PBE0-D3(BJ)//ωB97X-D3(BJ) run on gas-phase reaction HfI4 + Si(NH2)(OSiH3)3 → Hf(NH2)I3 + SiI(OSiH3)3, second reactant: a molecular model of an amino group on oxide; surface modeled: silicon oxynitride (remark: not checked against measurements; the pair has a much lower bound form, so the molecule may stay on the site instead) finished: reaction enthalpy at 298 K = 49.6 kJ/mol
RPBE//rev-vdW-DF2 run on CH3 on Si-terminated NiSi2(111) (remark: the same calculation in rev-vdW-DF2 missed its lab check) finished: adsorption energy (negative if bound) = -2.29 eV, formation energy (against CH4(g) and H2(g)) = 0.08 eV
PBE0-D3(BJ) run on gaseous MoOF4 finished: dipole moment = 0.14 D, HOMO energy = -11.95 eV, calculated HOMO-LUMO gap = 6.98 eV, zero-point energy = 34.2 kJ/mol, standard entropy at 298 K = 335 J/(mol K)
ωB97M-V/SMD//B3LYP-D4 run on aqueous cleavage of the Si-Si bond of SiH3-SiH3 (a cluster model of silicon) by HF with H3O⁺, 3 further explicit waters, etchant at 1 mol/L, its parts already together, direct path with no adduct (remark: this method missed its lab check; the change with temperature is unreliable) finished: Gibbs energy barrier at 80 °C (largest rise from the reactants or any minimum reached first) = 143.4 kJ/mol, log10 of the Eyring rate per bond in s⁻¹ (80 °C, 1 mol/L of preassociated etchant) = -8.3